When a neutral vacant Mg site in B2 MgTl (No. 221) (32-atom cell) is calculated with DFT-PBEsol, the near-Fermi-level density of states (DOS, window half-width ≈ 0.4 eV) is 0.396 states/eV per atom.
When W incorporated on the Mo sublattice in titanium niobium molybdenum nitride Ti2NbMoN4 (No. 164) (1 in 4) is calculated with DFT-PBE, the near-Fermi-level density of states (DOS, window half-width ≈ 0.4 eV) is 0.585 states/eV per atom.